Simulation summary

a-InGaO (In:Ga = 1:2), Ga atom (neighbours O at 1.82, 1.88, 1.90 and 1.93 Å; H at 2.04 Å; nearest metal Ga at 2.87 Å; 2.04 Å from the defect) at interstitial H (charge 0; as H on metal; nearest metals Ga at 2.0 Å, Ga at 2.7 Å, Ga at 2.8 Å, Ga at 3.0 Å and Ga at 3.1 Å) | r2SCAN (remark: a learned potential made the glass; this form is never the stable one in HSE06) | net s spin on the atom (in its PAW sphere): -0.006 electrons | net p spin on the atom (in its PAW sphere): 0.005 electrons | net d spin on the atom (in its PAW sphere): 0.019 electrons
amorphous HfO2 with 6.7 OH per nm², HfCl4 adsorbed on a full inhibitor layer of 3-hexyne (bound by hexyne + H* → C6H11*; 2.5 per nm²), less one molecule per cell,, 1.19 nm² cell | HSE06-D3(BJ)//r2SCAN+rVV10 (remark: not checked against measurements; one patch of a glass that a learned potential made) | molecular adsorption energy (negative if bound): -2.00 eV
Ta2N (tantalum heminitride) (P-31m, No. 162), copper diffusing interstitially | PBEsol on r2SCAN geometries (remark: not checked against measurements) | migration barrier (within the (001) plane): 1.81 eV | migration barrier (in all three dimensions): 3.20 eV | solution energy at the highest saddle (against bulk Cu): 6.17 eV
pseudomorphic Cu/Ti(0001), 2 monolayers | r2SCAN+rVV10 (remark: the slab's magnetism may be an artefact) | work function: 4.54 eV | shortest distance from the first layer to substrate Ti: 2.68 Å | magnitude of the top layer's Hirshfeld spin moment per atom: 0.00 μB | top layer's d-band centre relative to the Fermi level: -2.11 eV